Compound & Space group & Case & Method & Remark & Result \\
\hline
NbTiC & R3m & neutral titanium self-interstitial, 24-atom cell & HSE06 hybrid DFT & - & electronic density of states near the Fermi level (within about 0.4 eV) 0.436 states/eV per atom \\
Ag$_2$RhF$_8$(100) & C2/m & 9.6 Å film & r2SCAN meta-GGA & doubtful: it includes the strain energy of another functional's geometry & γ$_{surf}$ 0.22 J m-2 \\
ZnCdBeTe$_3$ & P3m1 & - & DFT (PBEsol) & - & elastic stiffness constant C$_{13}$ 30.55 GPa; elastic stiffness constant C$_{33}$ 98.19 GPa; elastic stiffness constant C$_{44}$ 19.11 GPa; Poisson's ratio ν$_H$ in the Hill approximation 0.305; aggregate compressional wave velocity V$_P$ 3.712 km s⁻¹; shear sound speed (polycrystalline) 1.967 km s⁻¹ \\
lithium zinc orthogermanate & Pmn2$_1$ & - & HSE06 hybrid DFT & - & volume 10.8 Å³/atom \\